Computed values

1. ScAg3GaBi3 (Cm): r2SCAN+rVV10 crystallographic density D$_{x}$ 9.16 g/cm³, ΔE vs. competing phases 60 meV/atom, E$_{coh}$ 3.22 eV per atom, N(E$_{F}$) 0.27 per eV per atom